Computed values

| formula | symmetry | case | theory | remark | result |
|---|---|---|---|---|---|
| HfMoN (110) | No. 129 | film thickness 9.0 Å | optB88-vdW | doubtful: it includes the strain energy of another functional's geometry | surface energy 2.35 J/m2 |
| CsRb₂Mg₁₂As₉ | No. 65 | - | SevenNet-0 (machine-learned potential) | - | volume 26.9 Å³/atom |
| hcp Ag | No. 194 | point defect Sb_Ag, doped with 5.56% antimony | DFT-PBEsol | - | density of states within about 0.4 eV of the Fermi level 0.281 states/eV per atom |
| beta-SeO₂ | - | point defect Fe_Se (site 2 of 2), 1 out of 8 | r²SCAN-L | doubtful: it includes the strain energy of another functional's geometry | substitution energy -0.54 eV |
| Ca₃GaO | No. 221 | point defect In_Ga, 1 out of 8 | r²SCAN-L | doubtful: it includes the strain energy of another functional's geometry | substitution energy -0.18 eV |
| SrCa5O6 | C2/m | - | vdW-DF-cx | doubtful | mean electron mass 0.54 m_e |
| Mg₂NbPd₃ | No. 123 | - | optB86b-vdW | doubtful: it includes the strain energy of another functional's geometry | energy of formation -0.57 eV/atom |
| LaYS₃ (110) | No. 11 | film thickness 10.6 Å | WC | - | ionization energy 5.86 eV |
| Sc₂Al₃SiGe | No. 8 | - | DFT-HSE06 | - | volume 17.3 Å³/atom |
| Pb₄SnSe₂Te₃ (100) | No. 107 | film thickness 8.9 Å | DFT-PBEsol | - | surface energy 0.30 J/m2 |
| La₂Pd₄InSi₃ | No. 115 | - | OFR2 | - | density of states within about 0.4 eV of the Fermi level 0.565 states/eV per atom |
| PtNi₃Si₄ (001) | No. 11 | film thickness 11.3 Å | DFT-r2SCAN | - | surface energy 1.88 J/m2 |
| Cs₂LiSb (010) | No. 63 | film thickness 21.8 Å | DFT-PBEsol | - | ionization energy 2.59 eV |
| Cs₂BaZn₂S₄ | No. 12 | - | DFT-HSE06 | - | lattice constant a 16.59 Å; lattice constant b 4.212 Å; lattice constant c 8.538 Å; density 4.004 g/cm³; mean distance to the nearest neighbour 2.674 Å; β of the conventional cell 112.9 ° |
| Ti2Pt3Pd3 | P63/mmc | neutral Pt-on-Pd antisite, 48-atom cell | vdW-DF2 | - | density of states within about 0.4 eV of the Fermi level 0.477 states/eV per atom |
| Mg₂PtAl | No. 194 | - | DFT-r2SCAN | - | volume 17.6 Å³/atom |